compound & symmetry & method & result \\
\hline
tetragonal LaPd$_2$SiP & I4mm & phonons alone in r²SCAN, at 300 K & r2SCAN electron mean free path at 300 K 7.0 nm \\
tetragonal HgTh$_2$N$_2$Te$_2$ & P4$_2$/nmc & hybrid DFT (HSE06) & magnetic moment per atom 0.00 μ_B/atom \\